DFT results

wurtzite GaN (P63mc), interstitial Ga, charge +2, spin 1/2, about C3v symmetry, nucleus: Ga with 3 N at 1.94 to 1.95 Å and 6 Ga at 2.43 to 2.51 Å, part of the defect and with the most spin; PBEsol on HSE06 geometries (remark: the isotropic part lacks core polarization); isotropic ⁶⁹Ga hyperfine coupling a: 3528 MHz; axial ⁶⁹Ga hyperfine coupling b (A∥ = a + 2b): 60.0 MHz